Calculated properties

## α-Al₂O₃ (R-3c), Ge_Al–Hf_Al center, charge +1, spin 1/2, about C3 symmetry, nucleus: Al with 6 O at 1.83 to 2.05 Å, 2.92 Å from the atom with the most spin, mean of 3 alike
r2SCAN on HSE06 geometries results
remark: this charge is never the stable one; the sign means little, as η is near 1
quadrupole coupling eQVzz/h of ²⁷Al: 3.26 MHz

## wurtzite AlN (P6₃mc), C_N–Li_Al center, charge 0, spin 1/2, about Cs symmetry, nucleus: Al with 4 N at 1.86 to 2.04 Å, 3.21 Å from the atom with the most spin, mean of 2 alike
PBEsol on HSE06 geometries results
remark: this charge is never the stable one
quadrupole coupling eQVzz/h of ²⁷Al: 7.63 MHz
net spin on the atom (in its Voronoi cell): 0.017 electrons